{"formula": "alpha-quartz SiO2", "case": "As–F complex (As(Si)–F(i)), charge -1, spin 1/2, about C1 symmetry, nucleus: As with 4 O at 1.77 to 1.86 Å and 1 F at 1.84 Å, part of the defect and with the most spin", "xc": "HSE06", "remark": "this charge is never the stable one; the isotropic part lacks core polarization; in a test radical the isotropic part was over 25% off the all-electron value", "⁷⁵As A-tensor principal value closest to zero [MHz]": 4738, "principal HFCC A(⁷⁵As), intermediate in magnitude [MHz]": 4745, "largest-magnitude principal value of the ⁷⁵As hyperfine tensor [MHz]": 5034}
{"formula": "Si", "case": "As in an interstitial position, charge 0, spin 1/2, about Cs symmetry, nucleus: As with 3 Si at 2.27 to 2.71 Å, part of the defect and with the most spin", "xc": "HSE06", "remark": "the isotropic part lacks core polarization; in a test radical the isotropic part was over 25% off the all-electron value", "⁷⁵As A-tensor principal value closest to zero [MHz]": -136, "principal HFCC A(⁷⁵As), intermediate in magnitude [MHz]": -141, "largest-magnitude principal value of the ⁷⁵As hyperfine tensor [MHz]": 311}
{"formula": "GaAs", "case": "O substituting for As, charge 0, spin 1/2, about C3v symmetry, nucleus: As with 4 Ga at 2.45 to 2.46 Å, 10.08 Å from the atom with the most spin, mean of 3 alike", "xc": "HSE06", "remark": "this charge is never the stable one; the isotropic part lacks core polarization; in a test radical the isotropic part was over 25% off the all-electron value", "⁷⁵As A-tensor principal value closest to zero [MHz]": 7.90, "principal HFCC A(⁷⁵As), intermediate in magnitude [MHz]": 8.36, "largest-magnitude principal value of the ⁷⁵As hyperfine tensor [MHz]": 8.76}
{"formula": "4H-SiC", "case": "As–O complex (As(Si)–O(i)), 4H polytype, charge 0, spin 1/2, on the quasi-cubic site of Si, about C1 symmetry, nucleus: As with 4 C at 1.89 to 1.92 Å, part of the defect, 3.66 Å from the atom with the most spin", "xc": "HSE06", "remark": "this charge is never the stable one; probably depends on the cell's size; rough, as it's sensitive to the k-mesh; the isotropic part lacks core polarization; in a test radical the isotropic part was over 25% off the all-electron value", "⁷⁵As A-tensor principal value closest to zero [MHz]": 99.0, "principal HFCC A(⁷⁵As), intermediate in magnitude [MHz]": 99.2, "largest-magnitude principal value of the ⁷⁵As hyperfine tensor [MHz]": 104}